ZnLa3O in Imma was studied in r2SCAN+rVV10, with independent particles, where its n_film(193 nm) equals 1.09.

Within DFT (r2SCAN), chalcopyrite ZnSnP2 in I-42d is found to have an electronic dielectric permittivity εel (r2SCAN meta-GGA) of 10.52. Measurements on it find an electronic permittivity of 8.08 (chalcopyrite, 300 K).

Within DFT (r2SCAN), Ru3Mg2O8(100) surface in C2/m is found to have a surface formation energy of 0.91 J/m².

Cd3Ag13 in Amm2 was studied in r2SCAN+D4, for the best-conducting or the mean polarisation, where its energy ħω_pl of the lowest plasma resonance (highest-conductivity or mean polarisation) equals 6.99 eV.